Computed values

Pd1 Rh2 Sc4 Zn1 (R-3m, #166), Ti-on-Sc substitution (next to 1 Pd, 4 Rh and 3 Zn), 1 of 16 replaced | SevenNet-l3i5 (machine-learned potential) | substitution energy 0.53 eV